Computed values

| compound | space group | system | method | remark | result |
|---|---|---|---|---|---|
| m-HfO$_2$ | - | N$_\text{i}$–Si$_\text{Hf}$ complex, charge +3, C1 symmetry, local vibrational mode: the 2nd highest of 4 | r2SCAN | its lab check passed, but had no case like this | change in harmonic vibrational frequency on ¹⁵N labelling of the ¹⁴N atom of the defect -16.8 cm⁻¹; change in harmonic vibrational frequency on ¹⁸O labelling of one ¹⁶O lying 1.36 Å from the N of the defect -9.7 cm⁻¹ |
| diamond cubic Si | Fd-3m | Sn on Si's site next to interstitial C, charge +1, Cs symmetry, local vibrational mode: the 2nd highest of 2 | r2SCAN | - | ¹²C→¹³C isotope shift of the harmonic frequency for the defect's C atom -22.5 cm⁻¹; harmonic frequency shift on substituting ³⁰Si for ²⁸Si at a neighboring site 1.78 Å from the defect C atom -4.7 cm⁻¹ |
| 4H-SiC | P63mc | P on C's site next to interstitial C, 4H polytype, charge -1, C1 symmetry, local vibrational mode: the highest of 2, an asymmetric C-C-Si stretch | r2SCAN | - | ¹²C→¹³C isotope shift of the harmonic frequency for the defect's C atom -34.6 cm⁻¹; harmonic frequency shift on substituting ¹³C for ¹²C at a neighbouring site 1.47 Å from the defect C atom -13.3 cm⁻¹ |